DFT results

1. Mg2Cd2S3Se [Cm]: TPSSh calculated maximum gap around the Fermi energy 2.652 eV, calculated occupied-unoccupied gap 2.652 eV
2. SnPb6S3Se4 [P1]: PBEsol0+SOC (remark: doubtful: the k-mesh, or the interpolation on it, may be too coarse) calculated maximum gap around the Fermi energy 0.326 eV, calculated occupied-unoccupied gap 0.326 eV